We ran r²SCAN+rVV10 on Tl2MgS2 in P-3m1 and found that its energy relative to the most stable decomposition products is 31 meV atom⁻¹.
We ran r²SCAN on PdK2C4 in P-3m1, No. 164 and found that its modulus of rigidity is 15 GPa and its Young's modulus (Y) is 40 GPa.
We ran PBEsol+DMFT at 600 K with a fixed double counting, paramagnetic on Mg2NiRh5B2 in P4/mbm (double counting: fixed, kelvin: 600) and found that its linear specific-heat coefficient γ (DMFT, per f.u.) is 42.8 mJ/(mol K²).
When ReTaRbO6 in Imma, No. 74 is calculated with r²SCAN+rVV10, the theoretical density is 6.70 g/cm3, the cohesive energy of the solid is 6.21 eV per atom and the total DOS at the Fermi energy is 0.08 per eV per atom.